DFT results

According to HSE, ZrRu2Zn (No. 123) has a calculated VBM–CBM gap of 0.0 eV.